Calculated properties

Task: estimate the DFT (r2SCAN) result for Sc₃Pd₂Al₃Si in P-62m, hexagonal.
Answer: reflectance (450 nm) 53 %, reflectance (550 nm) 56 %, reflectance (633 nm) 59 % and reflectance (650 nm) 59 %